DFT results

hybrid DFT (HSE06) predicts that the scandium monotelluride (110) surface (P4/nmm) (5.6 Å thick film) has a calculated energy band gap of 0.00 eV.
HSE12s predicts that a slab cut parallel to the (001) plane of PdIn (thickness ≈ 10 Å, Cd substituted for the outermost In) has a calculated energy band gap of 0.00 eV.
hybrid DFT (HSE06) gives the RuRh₂ (11-20) surface (P-3m1) (4.0 Å thick film) a calculated energy band gap of 0.00 eV.
r2SCAN+SOC predicts that In₅PAsSb₃ (Imm2) has a calculated energy band gap of 0.00 eV.
hybrid DFT (HSE06) predicts that the (100) surface of ScCoC2 (P4/nmm) (11.6 Å film) has a calculated energy band gap of 0.00 eV.
HSEsol gives the GaAl₂As₃ (10-10) surface (P6₃mc) (6.9 Å thick film) a calculated energy band gap of 2.06 eV.
HISS+SOC predicts that a freestanding sheet of ScSbSe₂Te (Cm) (1L) has a calculated energy band gap of 1.64 eV.
hybrid DFT (HSE06) gives Sc2Mn2CSi2 (I4/mmm) a calculated energy band gap of 0.00 eV.
rSCAN gives LiCu₂AgO₄ (Pmm2) a calculated energy band gap of 0.00 eV.
hybrid DFT (HSE06) gives the V₅Cr₄Ni (101) surface (P4/mmm) (5.7 Å thick film) a calculated energy band gap of 0.00 eV.
DFT-LDA gives a freestanding sheet of In₃Ga₃Se₄Te₂ (Cm) (1L) a calculated energy band gap of 1.28 eV.
HSEsol predicts that BeHg4Te5 (I-4) has a calculated energy band gap of 0.56 eV.
BEEF-vdW gives a freestanding sheet of SnTiNb₂S₈ (C2) (1L) a calculated energy band gap of 0.00 eV.
HSEsol gives NbW₃Mo₆ (P2₁/m) a calculated energy band gap of 0.00 eV.
hybrid DFT (HSE06) predicts that the CaCoNiSi₂ (100) surface (I-4m2) (3.9 Å thick film) has a calculated energy band gap of 0.00 eV.
hybrid DFT (HSE06) predicts that the ZrRhCuIn (110) surface (F-43m) (4.5 Å thick film) has a calculated energy band gap of 0.00 eV.